DFT results

At the PBE+D3(BJ) level, a two-dimensional structure of AgAlCl4 in C2/m, monoclinic (1L nanosheet) shows a formation energy of -1.2 eV atom⁻¹.
At the DFT (PBE) level, ordered Mg0.5Zn0.5O in P3m1, trigonal shows a formation energy of -2.1 eV atom⁻¹.
At the DFT (PBEsol) level, PdPt7Se8 in Pm, monoclinic shows a formation energy of -0.3 eV atom⁻¹.
According to MACE-MPA-0+D3(BJ) (machine-learned potential), AlB2BaO7Sc in R3, rhombohedral has a formation energy of -3.1 eV atom⁻¹.
According to DFT (PBEsol), TaNb3N4 in Imm2 has a formation energy of -1.4 eV atom⁻¹.
According to DFT-LDA, PtS2Se2Sn in Pm, monoclinic (remark: doubtful: it relaxed to a cell whose proportions differ from the given one's by over 8%) has a formation energy of -0.5 eV atom⁻¹.
At the MACE-MPA-0+D3(BJ) (machine-learned potential) level, ordered Cd0.5Zn0.5O in P3m1, trigonal shows a formation energy of -1.3 eV atom⁻¹.
At the DFT (PBEsol) level, a two-dimensional structure of Bi2Sb4Se9 shows a formation energy of -0.3 eV atom⁻¹.